Formula & Method & Remark & ΔH‡ (298 K), one step, relative to separated reactants [kJ/mol] \\
\hline
gas-phase reaction Y(OiPr)3 + H2O → Y(OH)(OiPr)2 + iPrOH & ωB97M(2)//PBE0-D3(BJ) & not checked against measurements; the saddle lies below the separated products; the reactants first form a complex; the barrier from the reactants' complex may be much higher & -79.2 \\